Computed values

1. alpha-gallium mononitride, H–N complex (Hᵢ–Nᵢ), ground-state structure at each charge state q: HSE06 (remark: not checked against measurements) relaxation volume (charge +1, Fermi level at the valence band top) 14.2 Å³, relaxation volume (charge +1, Fermi level at the conduction band bottom) 20.3 Å³, slope of the formation energy with tensile biaxial strain in the (001) plane (charge +1, Fermi level at the valence band top) -301 meV/%, slope of the formation energy with tensile strain under uniaxial stress along [100] (charge +1, Fermi level at the valence band top, minimum over orientations) -145 meV/%, slope of the formation energy with tensile strain under uniaxial stress along [100] (charge +1, Fermi level at the valence band top, maximum over orientations) -42 meV/%